Simulation summary

compound & symmetry & system & method & IP [eV] \\
\hline
orthorhombic ordered Sc0.5In0.5N & Pmc21 & (010) surface plane, thickness t = 6.1 Å & TASK & 5.17 \\
monoclinic Sn2BiSbTe5 & Cm & (010) surface plane, thickness t = 12.4 Å & r2SCAN & 4.58 \\